First-principles data

Crystal	Space group	Case	Functional	Remark	Result
RbNbS$_3$ (rubidium niobium sulfide)	Cm	substitutional As on the S site (site 3 of 4), on 1 of 18 sublattice sites	PET-OMat-S (machine-learned potential)	-	substitution energy 1.6 eV
PbCd$_3$S$_4$ (lead cadmium sulfide)	Pm	neutral O at an interstitial site, supercell size: 32 atoms, reference: pure elements	BEEF-vdW	doubtful: it includes the strain energy of another functional's geometry	formation enthalpy 0.4 eV